Calculated properties

We ran RPBE on rescaled r2SCAN geometries on (100) cleavage with Mo replacing Ti atoms at the fracture plane in TiN in Fm3̄m, #225 (1 Mo per 4 primitive 2D cells (2.79 nm⁻²), neutral cell, cleavage plane between layers 2.12 Å apart, both faces expose Ti and N) (remark: not checked against measurements) and found that its relaxed ΔW_sep per Mo atom (bulk-to-surface E_seg, negative if embrittling) is -0.07 eV, its relative shift of the relaxed separation work from the pure-crystal value is -1.6 % and its Griffith work of fracture after relaxation (both fracture surfaces together) is 2.01 J m-2.